DFT results

At the G₀W₀@r2SCAN, with spin-orbit coupling where it matters, averaged at 300 K, over all directions level, ordered CdSb0.5As1.5 in #5 (start: r²SCAN, carriers: holes) shows a G₀W₀ mean hole effective mass mh* of 0.29 m_0. According to r²SCAN, Pr2Ni2O7 in Fd-3m has an enthalpy of formation of -2.03 eV/atom. At the HSE level, NbP2S8 in #118 shows an enthalpy of formation of -0.53 eV/atom. According to HSE, Zn2SnSb2I2 in #115 has a theoretical bandgap energy of 1.23 eV. According to r2SCAN+U, Mg2MnF6 in P42/mnm (remark: the magnetic order is undecided) has a net magnetization of 0.56 μ_B/atom. According to r²SCAN, a (11-20)-oriented surface of CuPt-ordered GaAs0.5P0.5 in #160 has a surface energy σ of 0.79 J/m2. According to r²SCAN, NaNbO2 in #194 has a maximum directional lattice thermal conductivity at 300 K from the Boltzmann transport equation with r2SCAN of 41.56 W/m·K. According to an index that was given by hand, SrInGaAs2 in P63mc (gap: HSE06, wavelength: 365, period: 100, width: 30, height: 150) (remark: a lower bound, with an index that was given by hand) has a wire-grid polarisation extinction ratio for 365 nm light of 67.6 dB. According to r2SCAN+rVV10, LiGa2AsTe2 in #119 has an average volume per atom of 26.7 Å^3/atom. At the DD-r2SCANH with spin-orbit coupling level, FrH in #225 shows a minimum direct energy gap less the fundamental gap with the dielectric-dependent hybrid DD-r²SCANH of 0.00 eV. At the r2SCAN+rVV10 level, BaAg5 in P6/mmm shows a net magnetization of 0.00 μ_B/atom. At the GGA-PBEsol level, HfZnGa2 in P4/mmm shows a net magnetization of 0.00 μ_B/atom.